| Crystal | System | Method | Remark | Result |
|---|---|---|---|---|
| Al(CH$_{3}$CH(CH$_{2}$)CH$_{3}$)2Br* ⟶ Al(CH$_{3}$CH(CH$_{2}$)CH$_{3}$)2* + Br* over Al-terminated D023-ZrAl$_{3}$(110) | - | harmonic transition-state theory on rev-vdW-DF2 | this method missed its lab check on barriers; a lower path, on which other bonds change too, may exist | log10(k$_{1}$/s⁻¹), forward step, T = 200 °C 10.6; log10(k$_{1}$/s⁻¹), forward step, T = 300 °C 10.9; log10(k$_{1}$/s⁻¹), forward step, T = 400 °C 11.1; base-10 logarithm of the per-site reverse rate constant in s⁻¹ at 300 °C and unit coverages 9.0; log10 of the reactive sticking coefficient at 300 °C 0.0 |
| surface reaction HI_ad → H_ad + I_ad on Ru(0001) in the presence of 6.9 preadsorbed Cl per nm² | surface cell area 1.02 nm² | harmonic transition-state theory on rev-vdW-DF2 | this method missed its lab check on clean surfaces' barriers | log10(k$_{1}$/s⁻¹), forward step, T = 200 °C 11.8; log10(k$_{1}$/s⁻¹), forward step, T = 300 °C 12.0; log10(k$_{1}$/s⁻¹), forward step, T = 400 °C 12.2; base-10 logarithm of the per-site reverse rate constant in s⁻¹ at 300 °C and unit coverages 1.7 |
| the reaction CH3CH2I* → C2H5* + I* on Mo(110) precovered with 2.3 (Cp) per nm² | 1.75 nm² cell | harmonic transition-state theory on rev-vdW-DF2 | this method missed its lab check on clean surfaces' barriers | log10(k$_{1}$/s⁻¹), forward step, T = 200 °C 10.3; log10(k$_{1}$/s⁻¹), forward step, T = 300 °C 10.8; log10(k$_{1}$/s⁻¹), forward step, T = 400 °C 11.1; base-10 logarithm of the per-site reverse rate constant in s⁻¹ at 300 °C and unit coverages -7.2 |
| CH$_{3}$C(CH$_{3}$)N* → CH$_{3}$C(CH$_{2}$)N* + H* on the Ni/Si-terminated NiSi(010) surface (lattice parameters b < a < c) | - | harmonic transition-state theory on optB88-vdW//rev-vdW-DF2 | the same calculation in rev-vdW-DF2 missed its lab check on barriers | log10(k$_{1}$/s⁻¹), forward step, T = 200 °C 5.0; log10(k$_{1}$/s⁻¹), forward step, T = 300 °C 6.2; log10(k$_{1}$/s⁻¹), forward step, T = 400 °C 7.0; base-10 logarithm of the per-site reverse rate constant in s⁻¹ at 300 °C and unit coverages 5.9 |
| the reaction Cu(dmap)2* → Cu(CH3N(CH3)CH2C(CH3)O)(dmap)* + H* on Al-terminated θ-CuAl2(001) precovered with 21.9 Cu per nm² | 1.83 nm² cell, dmap: 1-dimethylamino-2-propoxide | harmonic transition-state theory on RPBE//rev-vdW-DF2 | the surface itself rearranges; a bond is so stretched that an adsorbate may be little more than its pieces; the layer has a lower arrangement that the search missed; the barrier may be far too high, as the path may not begin at the reactant's lowest pose; the layer rearranges into a lower form than its reference; the layer is metastable; may be too fast, as any rise to the separated fragments isn't counted | log10(k$_{1}$/s⁻¹), forward step, T = 200 °C 2.6 |
| the reaction SiCl2CH3* → SiClCH3* + Cl* on Co/Si-terminated CoSi2(110) | - | harmonic transition-state theory on rev-vdW-DF2 | this method missed its lab check on barriers | log10(k$_{1}$/s⁻¹), forward step, T = 200 °C 10.0; log10(k$_{1}$/s⁻¹), forward step, T = 300 °C 10.4; log10(k$_{1}$/s⁻¹), forward step, T = 400 °C 10.7; base-10 logarithm of the per-site reverse rate constant in s⁻¹ at 300 °C and unit coverages 10.5 |
| decomposition of Co(CO)$_{4}$* to Co(CO)$_{3}$* + CO* on CO-covered Al/Co-terminated CoAl(110) at 4.4 CO/nm² | surface cell area 0.91 nm² | harmonic transition-state theory on optB88-vdW//rev-vdW-DF2 | the same calculation in rev-vdW-DF2 missed its lab check on clean surfaces' barriers; an adsorbed state may be short-lived; it may split as it lands; no saddle, as the path falls straight to the products; may be too fast, as any rise to the separated fragments isn't counted | log10(k$_{1}$/s⁻¹), forward step, T = 200 °C 11.5; log10(k$_{1}$/s⁻¹), forward step, T = 300 °C 11.8; log10(k$_{1}$/s⁻¹), forward step, T = 400 °C 12.0 |
| reaction Rh(C2H4)2(Cp)* → Rh(C2H4)2* + (Cp)* on Rh(111) precovered with 1.3 (Cp) per nm² | surface cell area 1.57 nm² | harmonic transition-state theory on RPBE//rev-vdW-DF2 | the path may rise further; only an estimate, as no saddle converged; may be too fast, as any rise to the separated fragments isn't counted; the reactant is unbound in this method, so this means little | log10(k$_{1}$/s⁻¹), forward step, T = 200 °C 8.3; log10(k$_{1}$/s⁻¹), forward step, T = 300 °C 9.1; log10(k$_{1}$/s⁻¹), forward step, T = 400 °C 9.8 |
| opening of the adsorbed cyclo[CCCHCHCHCH] ring into CCHCHCHCHC* on Si-terminated Mo$_{5}$Si$_{3}$(110) | - | harmonic transition-state theory on r2SCAN+rVV10//rev-vdW-DF2 | the same calculation in rev-vdW-DF2 missed its lab check on barriers | log10(k$_{1}$/s⁻¹), forward step, T = 200 °C -3.5; log10(k$_{1}$/s⁻¹), forward step, T = 300 °C -0.5; log10(k$_{1}$/s⁻¹), forward step, T = 400 °C 1.6; log10(k_−1/s⁻¹), reverse step, T = 300 °C 4.4 |
| cleavage of SiH$_{3}$Cl* into SiH$_{3}$* + Cl* on a Mo$_{3}$Si(110) slab terminated by Si and pre-covered by 3.7 N(CH$_{3}$)$_{2}$ per nm² | surface cell area 1.35 nm² | harmonic transition-state theory on rev-vdW-DF2 | this method missed its lab check on clean surfaces' barriers; an adsorbed state may be short-lived; the layer rearranges into a higher form than its reference, and a lower one may exist; the search may have missed a lower arrangement of the layer | log10(k$_{1}$/s⁻¹), forward step, T = 200 °C 8.4; log10(k$_{1}$/s⁻¹), forward step, T = 300 °C 9.2; log10(k$_{1}$/s⁻¹), forward step, T = 400 °C 9.7 |
| the reaction SiH3N(C(CH3)(NCH(CH3)2))(CH(CH3)2)* → iPr-amd* + SiH3* on Co/Si-terminated CoSi(100) | iPr-amd: N,N'-diisopropylacetamidinate | harmonic transition-state theory on RPBE//rev-vdW-DF2 | a lower, chelated state may have been missed; a lower path, on which other bonds change too, may exist; it probably has a faster way to split | log10(k$_{1}$/s⁻¹), forward step, T = 200 °C -5.8; log10(k$_{1}$/s⁻¹), forward step, T = 300 °C -2.6; log10(k$_{1}$/s⁻¹), forward step, T = 400 °C -0.4 |
| the reaction Ir(MeCp)(cod)* → Ir(cyclo[CCH2CH2CHCHCH2CH2CH])(MeCp)* + H* on Ir(211) | cod: 1,5-cyclooctadiene | harmonic transition-state theory on r2SCAN+rVV10//rev-vdW-DF2 | the same calculation in rev-vdW-DF2 missed its lab check on barriers; an adsorbate's ring lies on the surface, and has nearly left its metal | log10(k$_{1}$/s⁻¹), forward step, T = 200 °C 11.2; log10(k$_{1}$/s⁻¹), forward step, T = 300 °C 11.5; log10(k$_{1}$/s⁻¹), forward step, T = 400 °C 11.8; base-10 logarithm of the per-site reverse rate constant in s⁻¹ at 300 °C and unit coverages -4.8 |
| Si$_{3}$H$_{8}$(ads) → SiH$_{3}$SiHSiH$_{3}$(ads) + H(ads) on Si-terminated IrSi(011), axes b < a < c, at an Si precoverage of 7.6 nm⁻² | surface cell area 1.57 nm² | harmonic transition-state theory on r2SCAN+rVV10//rev-vdW-DF2 | the same calculation in rev-vdW-DF2 missed its lab check on clean surfaces' barriers | log10(k$_{1}$/s⁻¹), forward step, T = 200 °C 11.2; log10(k$_{1}$/s⁻¹), forward step, T = 300 °C 11.3; log10(k$_{1}$/s⁻¹), forward step, T = 400 °C 11.4; base-10 logarithm of the per-site reverse rate constant in s⁻¹ at 300 °C and unit coverages -0.2; log10 of the reactive sticking coefficient at 300 °C -0.6 |
| reaction Cu(acac)2* → Cu(CH3C(O)CHC(CH2)O)(acac)* + H* on Al/Cu-terminated η2-CuAl(001) (axes b < c < a) | acac: acetylacetonate | harmonic transition-state theory on r2SCAN+rVV10//rev-vdW-DF2 | the same calculation in rev-vdW-DF2 missed its lab check on barriers; it probably has a faster way to split | log10(k$_{1}$/s⁻¹), forward step, T = 200 °C 3.5; log10(k$_{1}$/s⁻¹), forward step, T = 300 °C 4.8; log10(k$_{1}$/s⁻¹), forward step, T = 400 °C 5.8; base-10 logarithm of the per-site reverse rate constant in s⁻¹ at 300 °C and unit coverages -0.7; log10 of the reactive sticking coefficient at 300 °C 0.0 |
| reaction CpH* → cyclo[CCH2CHCHCH]* + H* on Hf/N-terminated HfN(100) | - | harmonic transition-state theory on rev-vdW-DF2 | this method missed its lab check on barriers | log10(k$_{1}$/s⁻¹), forward step, T = 200 °C -2.3; log10(k$_{1}$/s⁻¹), forward step, T = 300 °C 0.6; log10(k$_{1}$/s⁻¹), forward step, T = 400 °C 2.7; base-10 logarithm of the per-site reverse rate constant in s⁻¹ at 300 °C and unit coverages 5.4; log10 of the reactive sticking coefficient at 300 °C -2.2 |
| the reaction Si2Cl6* → SiCl2SiCl3* + Cl* on Ni-terminated δ-Ni2Si(100) (axes b < a < c) precovered with 3.8 Cl per nm² | 1.05 nm² cell | harmonic transition-state theory on r2SCAN+rVV10//rev-vdW-DF2 | the same calculation in rev-vdW-DF2 missed its lab check on clean surfaces' barriers; the layer rearranges into a higher form than its reference, and a lower one may exist; DFT didn't follow the whole path; may be too fast, as any rise to the separated fragments isn't counted | log10(k$_{1}$/s⁻¹), forward step, T = 200 °C 5.7; log10(k$_{1}$/s⁻¹), forward step, T = 300 °C 6.8; log10(k$_{1}$/s⁻¹), forward step, T = 400 °C 7.6 |
| surface reaction Mo(NH$_{2}$)(CO)$_{4}$(ads) → Mo(NH$_{2}$)(CO)$_{3}$(ads) + CO(ads) on Mo/N-terminated β-Mo$_{2}$N(001) | - | harmonic transition-state theory on RPBE//rev-vdW-DF2 | a ligand is bound by another atom than usual; the barrier may be far too high, as the path may not begin at the reactant's lowest pose | log10(k$_{1}$/s⁻¹), forward step, T = 200 °C 9.2; log10(k$_{1}$/s⁻¹), forward step, T = 300 °C 10.0; log10(k$_{1}$/s⁻¹), forward step, T = 400 °C 10.6 |
| SiF$_{2}$N(CH$_{3}$)$_{2}$* → SiFN(CH$_{3}$)$_{2}$* + F* on the Si/Ti-terminated C54-TiSi$_{2}$(131) surface (lattice parameters a < b < c) | - | harmonic transition-state theory on optB88-vdW//rev-vdW-DF2 | the same calculation in rev-vdW-DF2 missed its lab check on barriers | log10(k$_{1}$/s⁻¹), forward step, T = 200 °C 12.3; log10(k$_{1}$/s⁻¹), forward step, T = 300 °C 12.4; log10(k$_{1}$/s⁻¹), forward step, T = 400 °C 12.5; base-10 logarithm of the per-site reverse rate constant in s⁻¹ at 300 °C and unit coverages 7.9 |
| surface reaction Al(CH$_{3}$CH(CH$_{2}$)CH$_{3}$)(ads) → Al(ads) + CH$_{3}$CH(CH$_{2}$)CH$_{3}$(ads) on NiAl(100) with Al termination | - | harmonic transition-state theory on r2SCAN+rVV10//rev-vdW-DF2 | the same calculation in rev-vdW-DF2 missed its lab check on barriers; the barrier may be too low, as DFT didn't follow the whole path | log10(k$_{1}$/s⁻¹), forward step, T = 200 °C 5.3; log10(k$_{1}$/s⁻¹), forward step, T = 300 °C 6.5; log10(k$_{1}$/s⁻¹), forward step, T = 400 °C 7.4; base-10 logarithm of the per-site reverse rate constant in s⁻¹ at 300 °C and unit coverages 3.4 |
| surface reaction CH$_{3}$CH(ads) + O(ads) → CH$_{3}$C(ads) + OH(ads) on Pt(111) | - | harmonic transition-state theory on rev-vdW-DF2 | this method missed its lab check on barriers; the path may rise further; only an estimate, as no saddle converged | common logarithm of the rate constant of the forward reaction in s⁻¹ per site, at 200 °C and unit coverages 0.9; common logarithm of the rate constant of the forward reaction in s⁻¹ per site, at 300 °C and unit coverages 2.9; common logarithm of the rate constant of the forward reaction in s⁻¹ per site, at 400 °C and unit coverages 4.4; base-10 logarithm of the per-site reverse rate constant in s⁻¹ at 300 °C and unit coverages -4.2 |
| chlorine transfer to the surface (Ti(CH$_{3}$)Cl$_{3}$* → Ti(CH$_{3}$)Cl$_{2}$* + Cl*) on Al-terminated Al$_{3}$Ti(110) with an initial Al adatom density of 17.1 nm⁻² | surface cell area 1.4 nm² | harmonic transition-state theory on rev-vdW-DF2 | this method missed its lab check on clean surfaces' barriers; DFT didn't follow the whole path; may be too fast, as any rise to the separated fragments isn't counted | log10(k$_{1}$/s⁻¹), forward step, T = 200 °C 10.3; log10(k$_{1}$/s⁻¹), forward step, T = 300 °C 10.5; log10(k$_{1}$/s⁻¹), forward step, T = 400 °C 10.7; log10 of the reactive sticking coefficient at 300 °C -1.6 |
| elementary step *SiBr$_{2}$I$_{2}$ → *SiBr$_{2}$I + *I on tetragonal-phase MoSi$_{2}$(110) with mixed Mo/Si termination | - | harmonic transition-state theory on r2SCAN+rVV10//rev-vdW-DF2 | the same calculation in rev-vdW-DF2 missed its lab check on barriers; the barrier may be too low, as DFT didn't follow the whole path | log10(k$_{1}$/s⁻¹), forward step, T = 200 °C 9.2; log10(k$_{1}$/s⁻¹), forward step, T = 300 °C 9.8; log10(k$_{1}$/s⁻¹), forward step, T = 400 °C 10.2; base-10 logarithm of the per-site reverse rate constant in s⁻¹ at 300 °C and unit coverages 3.1; log10 of the reactive sticking coefficient at 300 °C 0.0 |
| the reaction HCl* → Cl* + H* on Si-terminated TaSi2(10-12) precovered with 9.2 Cl per nm² | 1.53 nm² cell | harmonic transition-state theory on rev-vdW-DF2 | this method missed its lab check on clean surfaces' barriers; the surface itself rearranges; the layer has a lower arrangement that the search missed; the layer rearranges into a higher form than its reference, and a lower one may exist; may include a further rebuilding of the surface; the layer is metastable | log10(k$_{1}$/s⁻¹), forward step, T = 200 °C -1.5; log10(k$_{1}$/s⁻¹), forward step, T = 300 °C 0.8; log10(k$_{1}$/s⁻¹), forward step, T = 400 °C 2.4 |
| the reaction AlI3* → AlI2* + I* on Al/Ir-terminated IrAl(110) precovered with 2.9 PF3 per nm² | 1.02 nm² cell | harmonic transition-state theory on RPBE//rev-vdW-DF2 | an adsorbed state may be short-lived; the saddle has no imaginary mode on a rigid slab; the layer rearranges into a higher form than its reference, and a lower one may exist; may be too fast, as any rise to the separated fragments isn't counted | log10(k$_{1}$/s⁻¹), forward step, T = 200 °C 10.8; log10(k$_{1}$/s⁻¹), forward step, T = 300 °C 11.1; log10(k$_{1}$/s⁻¹), forward step, T = 400 °C 11.4 |
| SiHCl$_{3}$* → SiCl$_{3}$* + H* on the Si-terminated tetragonal WSi$_{2}$(112) surface with 4.0 N(CH$_{3}$)$_{2}$/nm² preadsorbed | surface cell area 1.24 nm² | harmonic transition-state theory on RPBE//rev-vdW-DF2 | the barrier may be too low, as DFT didn't follow the whole path; may be too fast, as any rise to the separated fragments isn't counted; the reactant is unbound in this method, so this means little | log10(k$_{1}$/s⁻¹), forward step, T = 200 °C -0.6; log10(k$_{1}$/s⁻¹), forward step, T = 300 °C 1.7; log10(k$_{1}$/s⁻¹), forward step, T = 400 °C 3.4 |
| the reaction Si2H6* → SiH3SiH2* + H* on Si-terminated NbSi2(10-12) precovered with 3.9 N(CH3)2 per nm² | 1.53 nm² cell | harmonic transition-state theory on optB88-vdW//rev-vdW-DF2 | the same calculation in rev-vdW-DF2 missed its lab check on clean surfaces' barriers; the layer rearranges into a higher form than its reference, and a lower one may exist; an adsorbed state may be short-lived | log10(k$_{1}$/s⁻¹), forward step, T = 200 °C 13.0; log10(k$_{1}$/s⁻¹), forward step, T = 300 °C 13.0; log10(k$_{1}$/s⁻¹), forward step, T = 400 °C 13.0 |
| the reaction Ta(CH3)NCl2* → TaNCl2* + CH3* on N-terminated ε-TaN(10-11) | - | harmonic transition-state theory on RPBE//rev-vdW-DF2 | an earlier saddle may be higher | log10(k$_{1}$/s⁻¹), forward step, T = 200 °C 5.4; log10(k$_{1}$/s⁻¹), forward step, T = 300 °C 6.7; log10(k$_{1}$/s⁻¹), forward step, T = 400 °C 7.5; base-10 logarithm of the per-site reverse rate constant in s⁻¹ at 300 °C and unit coverages 1.4 |
| Br elimination from adsorbed SiBr$_{2}$I to adsorbed SiBrI on Si-terminated ZrSi$_{2}$(021) (lattice axes c < a < b) | - | harmonic transition-state theory on rev-vdW-DF2 | this method missed its lab check on barriers; the saddle is mainly another motion than the bond's breaking | log10(k$_{1}$/s⁻¹), forward step, T = 200 °C 8.4; log10(k$_{1}$/s⁻¹), forward step, T = 300 °C 9.0; log10(k$_{1}$/s⁻¹), forward step, T = 400 °C 9.4; base-10 logarithm of the per-site reverse rate constant in s⁻¹ at 300 °C and unit coverages 2.1 |
| the reaction Ni(CH3N(CH2)CH2CH(CH3)O)* → Ni* + CH3N(CH2)CH2CH(CH3)O* on Ni(111) | - | harmonic transition-state theory on optB88-vdW//rev-vdW-DF2 | the same calculation in rev-vdW-DF2 missed its lab check on barriers; DFT didn't follow the whole path | log10(k$_{1}$/s⁻¹), forward step, T = 200 °C 4.7; log10(k$_{1}$/s⁻¹), forward step, T = 300 °C 5.9; log10(k$_{1}$/s⁻¹), forward step, T = 400 °C 6.8; base-10 logarithm of the per-site reverse rate constant in s⁻¹ at 300 °C and unit coverages 9.1 |
| surface reaction Si$_{3}$H$_{8}$_ad → SiH$_{3}$SiH$_{2}$SiH$_{2}$_ad + H_ad on Si-terminated NiSi$_{2}$(111) in the presence of 15.6 coadsorbed Ni per nm² | surface cell area 1.15 nm² | harmonic transition-state theory on RPBE//rev-vdW-DF2 | an adsorbate has partly split; it may split as it lands | log10(k$_{1}$/s⁻¹), forward step, T = 200 °C 11.2; log10(k$_{1}$/s⁻¹), forward step, T = 300 °C 11.6; log10(k$_{1}$/s⁻¹), forward step, T = 400 °C 11.9 |
| the reaction NiCp2* → Ni(Cp)* + (Cp)* on Al-terminated Ni2Al3(10-11) | - | harmonic transition-state theory on optB88-vdW//rev-vdW-DF2 | the same calculation in rev-vdW-DF2 missed its lab check on barriers; DFT didn't follow the whole path; the saddle is mainly another motion than the bond's breaking | log10(k$_{1}$/s⁻¹), forward step, T = 200 °C 2.8; log10(k$_{1}$/s⁻¹), forward step, T = 300 °C 4.6; log10(k$_{1}$/s⁻¹), forward step, T = 400 °C 5.9; base-10 logarithm of the per-site reverse rate constant in s⁻¹ at 300 °C and unit coverages -23.1; log10 of the reactive sticking coefficient at 300 °C 0.0 |